crystal & space group & system & functional & remark & result \\
\hline
ScIn$_{2}$S$_{4}$ & Imma & point defect V$_\text{Sc}$[0], 28-atom cell, chemical potentials of the pure elements & hybrid DFT (HSE06) & doubtful: it includes the strain energy of another functional's geometry & energy of formation 2.95 eV \\
PtSbSe & P213 & (001) surface, 9.5 Å film & DFT (PBEsol) & - & surface energy per unit area 0.54 J m⁻² \\
NiCu$_{2}$Zn$_{3}$ (1 1 0) surface & P4/mmm & film thickness 7.5 Å & MS1 & doubtful: it includes the strain energy of another functional's geometry & surface energy per unit area 1.54 J m⁻² \\
ScNi$_{2}$Sb & P6$_{3}$/mmc & - & EV93 & doubtful: the average over energy may be far from the value at the Fermi level itself, and can even change the other way & electronic density of states near the Fermi level (within about 0.2 eV) 0.665 states/eV per atom \\
MoNiAu$_{2}$ & P4mm & - & PET-OMat-S (machine-learned potential) & - & lowest optical phonon frequency at Γ (imaginary shown as negative) 54.54 cm-1 \\
SrIrCuZn (11-20) surface & R3m & film thickness 10.7 Å & DFT (r2SCAN) & - & surface energy per unit area 1.14 J m⁻² \\
Sn$_{2}$Ge$_{5}$Se$_{3}$Te$_{4}$ & P1 & point defect Te$_\text{Sn}$[0] (next to 1 Se and 5 Te), calculated in a cell of 28 atoms & DFT (r2SCAN) & - & mean outward relaxation of the nearest neighbours around the defect 0.126 Å; largest displacement of a host atom 0.958 Å \\
PbAl$_{2}$ZrO$_{6}$ (11-20) surface & P-3m1 & film thickness 6.9 Å & hybrid DFT (HSE06) & - & surface energy per unit area 0.40 J m⁻² \\